DFT results

Task: estimate the r2SCAN result for ScAsO3 (space group R3m).
Answer: phononic thermal conductivity κ<sub>ph</sub> parallel to the crystallographic a axis at 300 K from the BTE at the r2SCAN level 13.51 W m-1 K-1, b-axis κ<sub>l</sub> at T = 300 K obtained by solving the BTE with the r²SCAN functional 13.51 W m-1 K-1, lattice thermal conductivity along [001] at 300 K obtained by solving the BTE with r2SCAN force constants 9.72 W m-1 K-1, r2SCAN BTE mean free path Λ<sub>50</sub> at 50% thermal conductivity accumulation at 300 K 90.8 nm, direction-averaged phonon thermal conductivity of the isotopically pure crystal at 300 K from the Boltzmann transport equation with r2SCAN 12.25 W m-1 K-1 and four-phonon scattering rate of heat-carrying phonons normalized to their total rate at 300 K (Boltzmann equation, r2SCAN functional) 7.9 %

Task: estimate the r²SCANh result for BaGe<sub>2</sub>O<sub>5</sub> (space group No. 15).
Answer: average volume per atom 13 Å³ per atom

Task: estimate the Boltzmann equation in r²SCAN, with Cu's mass set to 225.8 result for sulvanite-type Cu<sub>3</sub>TaS<sub>4</sub> (space group No. 215) (temperature: 300, mass of: Cu, mass: 225.8).
Answer: relative coherence contribution to the lattice thermal conductivity at 300 K (BTE, r2SCAN, one element's mass changed) 3.16 %, 4-phonon to total scattering rate ratio τ<sub>4ph</sub>⁻¹/τ<sub>tot</sub>⁻¹ for heat-carrying modes with one element's mass rescaled (phonon BTE, r2SCAN, 300 K) 7.9 %, phonon mean free path at 50% cumulative lattice thermal conductivity at 300 K (BTE, r2SCAN, one element's mass changed) 177.4 nm, a-axis lattice thermal conductivity κ<sub>lat</sub> at 300 K with mass substitution on one element (r2SCAN, phonon BTE) 2.85 W m-1 K-1, b-axis lattice thermal conductivity at 300 K (BTE, r2SCAN) with the atomic mass of one element changed 2.85 W m-1 K-1 and phonon thermal conductivity in the c direction at 300 K from the BTE with r2SCAN force constants and one element assigned a different mass 2.85 W m-1 K-1

Q: What does r²SCAN+U with the gap of HSE06, with independent particles give for Sr3GaWO7 (space group I4mm)?
A: The imaginary refractive index k of the film at 248 nm is 0.81 and the thin-film refractive index (n) at λ = 248 nm is 2.43.

Task: estimate the r²SCAN+rVV10 result for Li<sub>2</sub>TeCl<sub>6</sub> (space group No. 162).
Answer: magnetic moment 0.0 μ_B/atom

Task: estimate the r²SCANh result for CuGaSnS<sub>4</sub> (space group No. 82).
Answer: high-frequency dielectric constant ε<sub>∞</sub> 6.39, frequency of the lowest-lying optic mode at the zone centre 89 cm⁻¹ and frequency of the highest optical mode at the Γ point (LO–TO splitting included) 387 cm⁻¹

Q: What does r2SCAN give for Ti4Al2CO (space group Pmma) (temperature: 300, grain: 20)?
A: The four-phonon scattering rate of heat-carrying phonons normalized to their total rate at 300 K (Boltzmann equation, r2SCAN functional) is 7.7 % and the r2SCAN BTE mean free path Λ<sub>50</sub> at 50% thermal conductivity accumulation at 300 K is 46.1 nm.

Task: estimate the r2SCAN result for the Y<sub>4</sub>Pd<sub>2</sub>InGe<sub>4</sub> (401) surface (space group No. 12).
Answer: electron work function 3.6 eV